Computed values

## ScPSe4 (space group C2/m, no. 12)
r2SCAN+rVV10 results
field gradient Vzz (Sc): -2.76 ×10²¹ V/m²
field gradient's asymmetry (Sc): 0.02
quadrupole coupling size (Sc): 14.7 MHz
highest NQR line (Sc): 3.15 MHz
field gradient Vzz (P): 2.31 ×10²¹ V/m²
field gradient's asymmetry (P): 0.45

## CsFe2F6 (space group C2/m)
r2SCAN+U results
field gradient Vzz (Cs): 0.69 ×10²¹ V/m²
field gradient's asymmetry (Cs): 0.96
quadrupole coupling size (Cs): 0.057 MHz
highest NQR line (Cs): 0.011 MHz

## TaTcSi (space group P-62m, no. 189)
r2SCAN results
field gradient Vzz (Ta): 19.0 ×10²¹ V/m²
field gradient's asymmetry (Ta): 0.16
quadrupole coupling size (Ta): 1456 MHz
highest NQR line (Ta): 311 MHz
field gradient Vzz (Tc): 7.84 ×10²¹ V/m²
field gradient's asymmetry (Tc): 0.40

## RbTlPb2I6 (space group R3, no. 146)
r2SCAN+rVV10 results
field gradient Vzz (Rb): 1.98 ×10²¹ V/m²
field gradient's asymmetry (Rb): 0.00
quadrupole coupling size (Rb): 6.38 MHz
highest NQR line (Rb): 3.19 MHz
field gradient Vzz (Tl): 3.05 ×10²¹ V/m²
field gradient's asymmetry (Tl): 0.00